First-principles data

At the HSE06 level, α-Zn2V2O7 in C2/c shows a calculated smallest direct gap of 4.10 eV.
At the r2SCAN+rVV10 level, NbRbOCl$_{4}$ in C2, No. 5 shows a net magnetization of 0.00 Bohr magnetons per atom.
At the r2SCAN+rVV10 level, BiSr$_{2}$TlS$_{4}$ in P2/c, No. 13 shows a net magnetization of 0.00 Bohr magnetons per atom.
According to r2SCAN, OsThSi in P4/nmm, No. 129 has a net magnetization of 0.06 Bohr magnetons per atom.
At the r2SCAN+rVV10 level, Sn3Sb2 in R-3m shows a crystal density of 6.87 g/cm3, an energy above the lowest-energy combination of other phases of 18 meV/atom, a cohesive energy of 3.19 eV/atom and a density of states at the Fermi level of 0.37 per eV per atom.
According to PBEsol, BeLaB$_{3}$O$_{7}$ in Pc, No. 7 has an ε$_{s}$ of 15.1.
According to linear response in LDA, orthorhombic C<sub>3</sub>UZr<sub>2</sub> in Immm has a maximum Stoner factor of 0.62.
At the HSE06 level, Mn$_{3}$As$_{2}$ in Pn$\bar{3}$m, No. 224 shows a calculated band gap E$_{g}$ of 1.54 eV.